Computed values

According to Stillinger-Weber (force field), ordered Zn0.125Cd0.875Se0.125Te0.875 (space group Pmm2) has a speed of sound (shear waves, polycrystal) of 1.900 km s⁻¹ and a Debye temperature from elastic wave velocities of 198.3 K.
According to SevenNet-0 (machine-learned potential), ordered GdPd2Si0.5Ge1.5 (space group Amm2) has a speed of sound (shear waves, polycrystal) of 1.665 km s⁻¹ and a Debye temperature from elastic wave velocities of 212.0 K.
At the DFT-PBEsol level, MgHgTe2 (space group Pmn21) shows a speed of sound (shear waves, polycrystal) of 1.468 km s⁻¹ and a Debye temperature from elastic wave velocities of 151.8 K.
According to DFT-PBEsol, Cs2IrFCl5 (space group I4mm) has a speed of sound (shear waves, polycrystal) of 1.165 km s⁻¹ and a Debye temperature from elastic wave velocities of 126.8 K.
According to DFT-r2SCAN, Rb2Li4Ac2Bi3Sb (space group Cm) has a speed of sound (shear waves, polycrystal) of 1.811 km s⁻¹ and a Debye temperature from elastic wave velocities of 184.5 K.
According to DFT-PBEsol, ordered Sr2AsCl0.5Br0.5 (space group P2/m) has a speed of sound (shear waves, polycrystal) of 2.135 km s⁻¹ and a Debye temperature from elastic wave velocities of 224.2 K.
According to DFT-PBEsol, InAl2P3 (space group Cc) has a speed of sound (shear waves, polycrystal) of 3.519 km s⁻¹ and a Debye temperature from elastic wave velocities of 417.1 K.
According to MACE-MPA-0 (machine-learned potential), La3Y5O12 (space group Pm) has a speed of sound (shear waves, polycrystal) of 2.729 km s⁻¹ and a Debye temperature from elastic wave velocities of 375.6 K.